Simulation summary

RPBE on rescaled r2SCAN geometries predicts that a pair of substitutional molybdenum (replacing ruthenium) and interstitial hydrogen atoms in ruthenium (P6$_3$/mmc) (96-site supercell, pair separation 3.57 Å, 2 common host neighbors, H coordinated by 6 Ru) (remark: not checked against measurements) has a binding energy E$_b$ (positive values indicate an attractive interaction) of 0.016 eV.